DFT results

Crystal & System & Functional & Remark & Shortest pseudocubic lattice parameter [Å] & Second-longest pseudocubic lattice parameter [Å] & Longest pseudocubic lattice constant [Å] \\
\hline
t-phase Hf$_{0.5}$Zr$_{0.5}$O$_{2}$ (space group P42/nmc) with 12.5 cation% Al and 12.5 cation% Ta & stress-free, one quasi-random Hf12Zr12Al4Ta4O64 cell & r2SCAN+rVV10 & not checked against measurements; the tetragonal cell is distorted, and is tetragonal only on average & 5.010 & 5.041 & 5.228 \\
P42/nmc ZrO$_{2}$ containing 6.25 cation% Al, 6.25 cation% Ga and compensating vacancies on 3.12% of O sites & stress-free, one quasi-random Zr28Al2Ga2O62 cell & DFT-PBEsol & not checked against measurements; the tetragonal cell is distorted, and is tetragonal only on average & 5.042 & 5.067 & 5.160 \\
Be-doped antipolar orthorhombic Pbca ZrO$_{2}$ with 3.12% Be on the cation sites and 1.56% charge-compensating O vacancies on the O sites & stress-free, one quasi-random Zr31BeO63 cell & DFT (LDA) & not checked against measurements & 4.973 & 5.039 & 5.217 \\
monoclinic (P21/c) Hf0.5Zr0.5O2 with Ti on 6.25% of the cation sites & clamped to the polar phase's (111) plane at +2% biaxial strain, in its own lowest orientation, one quasi-random Hf15Zr15Ti2O64 cell & DFT-PBEsol & not checked against measurements & 4.926 & 5.095 & 5.299 \\
vacancy-compensated antipolar Pbca-ZrO$_{2}$ (6.25 cation% Y, 6.25 cation% Sc, 3.12% of O sites vacant) & stress-free, one quasi-random Zr28Y2Sc2O62 cell & DFT-r2SCAN & not checked against measurements & 5.084 & 5.125 & 5.253 \\
P21/c HfO$_{2}$ co-doped with 3.12% La and 3.12% Gd on the cation sublattice, charge-compensated by vacancies on 1.56% of O sites & stress-free, one quasi-random Hf30LaGdO63 cell & r2SCAN+rVV10 & not checked against measurements & 5.112 & 5.215 & 5.278 \\
tetragonal (P42/nmc) phase of ZrO$_{2}$ doped with Ca on 9.38% of cation sites, with 4.69% of the O sites vacant for charge compensation & stress-free, one quasi-random Zr29Ca3O61 cell & r2SCAN+rVV10 & not checked against measurements & 5.106 & 5.125 & 5.152 \\
germanium-doped Hf$_{0.5}$Zr$_{0.5}$O$_{2}$ in the polar Pca2_1 phase, Ge on 6.25% of cation sites & clamped to the polar phase's (001) plane at -2% biaxial strain, in its own lowest orientation, one quasi-random Hf15Zr15Ge2O64 cell & r2SCAN+rVV10 & not checked against measurements & 4.917 & 5.172 & 5.287 \\
t-phase ZrO$_{2}$ (space group P42/nmc) with 6.25 cation% Al and 3.12 cation% W & stress-free, one quasi-random Zr29Al2WO64 cell & DFT-r2SCAN & not checked against measurements; the tetragonal cell is distorted, and is tetragonal only on average & 5.075 & 5.081 & 5.271 \\
t-HfO$_{2}$ (space group P42/nmc) with 6.25% Sc on cation sites, 1.56% compensating V_O and 1.56% uncompensated V_O, each per O site & stress-free, one quasi-random Hf30Sc2O62 cell & r2SCAN+rVV10 & not checked against measurements; the tetragonal cell is distorted, and is tetragonal only on average & 5.048 & 5.078 & 5.149 \\
polar orthorhombic (Pca21) Hf$_{0.5}$Zr$_{0.5}$O$_{2}$ & clamped to the polar phase's (111) plane at +2% biaxial strain, in its own lowest orientation, one quasi-random Hf16Zr16O64 cell & DFT-PBEsol & not checked against measurements & 5.076 & 5.088 & 5.290 \\
tetragonal (P42/nmc) ZrO2 with Al on 6.25% of the cation sites and compensating vacancies on 1.56% of the O sites & clamped to the polar phase's (111) plane at 0% biaxial strain, in its own lowest orientation, one quasi-random Zr30Al2O63 cell & DFT-PBEsol & not checked against measurements & 5.057 & 5.064 & 5.196 \\